With harmonic transition-state theory on optB88-vdW//rev-vdW-DF2, we obtain for the elementary step H2O* + F* ⟶ HF* + OH* on F-precovered Rh(111) at 11.9 F per nm² (1.01 nm² cell) (remark: the same calculation in rev-vdW-DF2 missed its lab check on clean surfaces' barriers; an adsorbed state may be short-lived; the barrier may be too low, as DFT didn't follow the whole path) a log10 of the backward rate constant in s⁻¹ (300 °C, per site at unit coverages) of 3.2.
Calculations on HCHO* → CH2* + O* on Ir(111) at a MeCp precoverage of 1.9 nm⁻² (1.61 nm² cell) with harmonic transition-state theory on RPBE//rev-vdW-DF2 (remark: an adsorbed state may be short-lived) yield a log10 of the backward rate constant in s⁻¹ (300 °C, per site at unit coverages) of 3.5.
With harmonic transition-state theory on RPBE//rev-vdW-DF2, we obtain for the reaction AlH(CH3)2I* → AlH(CH3)2* + I* on Al/Cu-terminated θ-CuAl2(101) (remark: the barrier may be far too high, as the path may not begin at the reactant's lowest pose) a log10 of the backward rate constant in s⁻¹ (300 °C, per site at unit coverages) of 8.6.
Calculations on the reaction Ru(PhEt)* → Ru(cyclo[C(CHCH3)CHCHCHCHCH])* + H* on Ru(10-11) (PhEt: ethylbenzene) with harmonic transition-state theory on r2SCAN+rVV10//rev-vdW-DF2 (remark: the same calculation in rev-vdW-DF2 missed its lab check on barriers; an adsorbate's ring lies on the surface, and has nearly left its metal) yield a log10 of the backward rate constant in s⁻¹ (300 °C, per site at unit coverages) of -0.6.
Calculations on the surface reaction Si3H8* → SiH3SiHSiH3* + H* over NiSi(111) (Ni/Si termination) at an acac coverage of 1.9 per nm² (1.54 nm² cell, acac: acetylacetonate) with harmonic transition-state theory on optB88-vdW//rev-vdW-DF2 (remark: the same calculation in rev-vdW-DF2 missed its lab check on clean surfaces' barriers) yield a log10 of the backward rate constant in s⁻¹ (300 °C, per site at unit coverages) of 4.1.
Calculations on the reaction Co(tmeda)Cl2* + Si* → Co(tmeda)Cl* + SiCl* on Si-terminated CoSi2(111) (tmeda: tetramethylethylenediamine) with harmonic transition-state theory on RPBE//rev-vdW-DF2 (remark: the barrier may be too low, as DFT didn't follow the whole path) yield a log10 of the backward rate constant in s⁻¹ (300 °C, per site at unit coverages) of 3.2.
With harmonic transition-state theory on r2SCAN+rVV10//rev-vdW-DF2, we obtain for the Si2H6* → SiH3SiH2* + H* step on Si-terminated t-MoSi2(112) at a C6H6 precoverage of 1.8 nm⁻² (1.65 nm² cell) (remark: the same calculation in rev-vdW-DF2 missed its lab check on clean surfaces' barriers; an adsorbed state may be short-lived; DFT didn't follow the whole path) a log10 of the backward rate constant in s⁻¹ (300 °C, per site at unit coverages) of 2.6.
With harmonic transition-state theory on rev-vdW-DF2, we obtain for SiH3Cl* dissociation to SiH3* + Cl* over Si-precovered, Si-terminated NbSi2(10-12) (13.7 adatoms/nm²) (1.53 nm² cell) (remark: this method missed its lab check on clean surfaces' barriers; the surface itself rearranges; the layer has a lower arrangement that the search missed) a log10 of the backward rate constant in s⁻¹ (300 °C, per site at unit coverages) of -0.9.
With harmonic transition-state theory on optB88-vdW//rev-vdW-DF2, we obtain for the reaction H2O2* → 2 OH* on Mo(110) precovered with 1.7 PhEt per nm² (1.75 nm² cell, PhEt: ethylbenzene) (remark: the same calculation in rev-vdW-DF2 missed its lab check on clean surfaces' barriers; the search may have missed a lower arrangement of the layer; no saddle, as the path falls straight to the products; may be too fast, as any rise to the separated fragments isn't counted; a reactant or product has no intact minimum) a log10 of the backward rate constant in s⁻¹ (300 °C, per site at unit coverages) of -31.9.
Calculations on the reaction Co(CO)2* → Co(CO)* + CO* on Co(0001) with harmonic transition-state theory on RPBE//rev-vdW-DF2 (remark: a ligand is bound by another atom than usual) yield a log10 of the backward rate constant in s⁻¹ (300 °C, per site at unit coverages) of 11.7.
With harmonic transition-state theory on rev-vdW-DF2, we obtain for the reaction Si2H6* → SiH3SiH2* + H* on Si-terminated Mo3Si(110) precovered with 5.9 I per nm² (1.35 nm² cell) (remark: this method missed its lab check on clean surfaces' barriers; getting through the layer probably has a higher barrier) a log10 of the backward rate constant in s⁻¹ (300 °C, per site at unit coverages) of 10.5 and a log10 of the reaction probability per collision from the gas (300 °C, if the layer doesn't block it) of -5.4.
With harmonic transition-state theory on r2SCAN+rVV10//rev-vdW-DF2, we obtain for the reaction Si3H8* → SiH3SiH2* + SiH3* on Ni-terminated δ-Ni2Si(100) (axes b < a < c) precovered with 5.7 Cl per nm² (1.05 nm² cell) (remark: the same calculation in rev-vdW-DF2 missed its lab check on clean surfaces' barriers; the layer rearranges into a higher form than its reference, and a lower one may exist; an adsorbate has partly split; only an estimate, as no saddle converged) a log10 of the backward rate constant in s⁻¹ (300 °C, per site at unit coverages) of -8.7.